perovskite-type SrTiO₃ co-doped on the Ti sublattice with 1 In and 1 Ta per 4 formula units (lowest arrangement found, stress-free, space group P1, pseudocubic axes a ≤ b ≤ c, single domain at 0 K and fixed strain) was studied in r²SCAN+rVV10 with PBEsol's Born charges and ε∞ (remark: this method missed its lab check; the cell is polar, so this may be a frozen ferroelectric's response; omits the quantum motion that keeps real SrTiO3 non-polar), where its effective k value along c over ±1 MV/cm equals 70.6, its field-induced polarisation along c at 1 MV/cm, stiffer sense equals 5.93 μC/cm2, its stored energy density at 1 MV/cm along c (stiffer field polarity) equals 2.82 J/cm³, its change in c-axis polarization on applying 1 MV/cm along c with the softer polarity equals 6.40 μC/cm2 and its electrostatic energy density stored under a field of 1 MV/cm applied in the softer sense of the c axis equals 3.08 J/cm³.